Simulation summary

1. MoN4Sr2Zn in #59: r²SCAN energy spacing of the two uppermost valence bands 0.00 eV